Simulation summary

Calculations on BaSrO2 in Fd-3m with r²SCAN yield a formation energy of -2.85 eV/atom. With r2SCAN+rVV10, we obtain for Cr3Si-type V₃Ni a formation energy of -0.17 eV/atom. With r2SCAN+rVV10, we obtain for ordered K₀.₅Na₀.₅Cl in R-3m a formation energy of -2.20 eV/atom. Calculations on Na2Sn2S3 in C2/m with r2SCAN+rVV10 yield a formation energy of -0.84 eV/atom. Calculations on Magnéli phase V₉O₁₇ with r2SCAN+U yield a formation energy of -2.48 eV/atom. Calculations on manganese germanide (Mn₅Ge) in P-1 with r²SCAN yield a formation energy of -0.05 eV/atom. With r²SCAN, we obtain for NaAlO2 in Pna21 a formation energy of -2.81 eV/atom. As measured, it has a formation enthalpy of -1133 kJ/mol, or -2.936 eV/atom (298 K). With r²SCAN, we obtain for SrGaSn intermetallic in P6₃/mmc a formation energy of -0.64 eV/atom. Calculations on Sc₃MgRu₂ intermetallic in P4/mmm with r²SCAN yield a formation energy of -0.50 eV/atom. With r²SCAN, we obtain for lithium tin oxide (Li₆Sn₂O₇) in C2/c a formation energy of -2.05 eV/atom. With r2SCAN+rVV10, we obtain for LaP₃O₉·3H₂O in P-6 a formation energy of -2.07 eV/atom. With r²SCAN, we obtain for Rb₃ScF₆ (rubidium hexafluoroscandate) in Fm-3m a formation energy of -3.52 eV/atom.